Computed values

DFT (r2SCAN) gives Ca3NF3 (Pm-3m, #221) a ρ of 2.91 g/cm^3, an E_hull (compound itself excluded from the hull) of 33 meV atom⁻¹ and an E_coh per atom of 5.03 eV/atom. DFT (r2SCAN) predicts that Bi2Zr5O13 (P-1, #2) has an atomic volume of 12.5 A^3/atom. DFT (r2SCAN) gives Ni2Pd4Cu3In3 (I4/mmm) a heat of formation of -0.31 eV/atom. DFT (r2SCAN) predicts that Sc3AlO6 (R-3, #148) has a theoretical Eg of 4.97 eV. r2SCAN+rVV10 predicts that CuNbMo2Se6 (Pm, #6) has a ρ of 6.90 g/cm^3, an E_hull (compound itself excluded from the hull) of 27 meV atom⁻¹ and an E_coh per atom of 4.65 eV/atom. r2SCAN+rVV10 predicts that Ag11Cu4Ta4SbTe20 (P-4) has a total magnetic moment per atom of 0.00 Bohr magnetons per atom. DFT (LDA) predicts that KCa4Y3ZrSb3Se4Cl (P4/nmm, #129) has a shear modulus μ of 31 GPa and an elastic modulus (E) of 79 GPa. DFT (r2SCAN) gives ScMn2Fe4InSn5 (Amm2, #38) a heat of formation of -0.12 eV/atom. DFT (r2SCAN) predicts that Cu12Sb3AsS16 (Amm2) has a shear modulus μ of 31 GPa and an elastic modulus (E) of 82 GPa. DFT (r2SCAN) predicts that Mg35Se (Cm, #8) has a ρ of 1.90 g/cm^3, an E_hull (compound itself excluded from the hull) of 63 meV atom⁻¹, an E_coh per atom of 1.76 eV/atom and a density of states at the Fermi energy of 0.39 per eV per atom. r2SCAN+U+rVV10 gives the (20-1) surface of Ti4F15 (P21) a specific surface energy of 0.23 J/m2. DFT (r2SCAN) gives Al3RuO6 (P2) a heat of formation of -2.68 eV/atom. r2SCAN+rVV10 gives Sc3TaC3 (I4132, #214) a ρ of 6.03 g/cm^3, an E_coh per atom of 7.05 eV/atom and a density of states at the Fermi energy of 0.296 per eV per atom. r2SCAN+rVV10 predicts that BaLu2Sn2Se (Pmmn, #59) has a K0 of 61 GPa. r2SCAN+rVV10 predicts that Rb2NaRuBr6 (P21/c, #14) has a ρ of 4.28 g/cm^3, an E_hull (compound itself excluded from the hull) of 34 meV atom⁻¹ and an E_coh per atom of 3.15 eV/atom. the study of adsorption in the RPA (on RPBE's orbitals and structures) gives Mg3Pd4Sb(110) surface (Im-3m, #229) (sites: 2) a RPA energy of H at the top site relative to its most stable non-top site of -0.01 eV and a ΔE_RPA(top − best non-top site) for CO of -0.24 eV. hybrid DFT (HSE06) gives Na18MnV5Cl36 (P2) (remark: the magnetic order is undecided) a total magnetic moment per atom of 0.23 Bohr magnetons per atom. DFT (r2SCAN) gives V3AsN (Cmcm) a heat of formation of -0.86 eV/atom. hybrid DFT (HSE06) gives RbTlScInO4 (P2/m, #10) an atomic volume of 15.1 A^3/atom. DFT (r2SCAN) predicts that Zr2NiSi4SbTe(010) surface (Cmmm, #65) has an adsorption energy of the undissociated H2O molecule with the r²SCAN meta-GGA of -0.16 eV. r2SCAN, of the electrons alone, at long wavelengths gives Sr2HfGeO6 (I4/m, #87) an optical anisotropy Δn of 0.007 and an index of refraction (n) of 2.003. DFT (r2SCAN) predicts that Cs16W7O29 (Pm, #6) has a heat of formation of -2.29 eV/atom. DFT (r2SCAN) gives ZnBeF4 (Pnma, #62) a ρ of 3.72 g/cm^3, an E_hull (compound itself excluded from the hull) of 39 meV atom⁻¹ and an E_coh per atom of 4.47 eV/atom. DFT (r2SCAN) gives Sc2Zr10Ga4C7Br (R3m, #160) (remark: the magnetic order is undecided) a total magnetic moment per atom of 0.05 Bohr magnetons per atom.